Simulation summary

Crystal & Symmetry & Case & Method & Softest optical mode frequency at q = 0 (negative if unstable) [cm⁻¹] \\
\hline
Ir2Ni & P-3m1 & -2% uniaxial strain along [11-20] & DFT (PBEsol) & 98.00 \\
LaPd4Al3 & R-3m & - & HISS & 77.13 \\
HfAuAgZn & F$\bar{4}$3m & - & hybrid DFT (HSE06) & 97.77 \\
NiAl$_5$ & P$\bar{3}$m1 & - & DFT (PBEsol) & 82.07 \\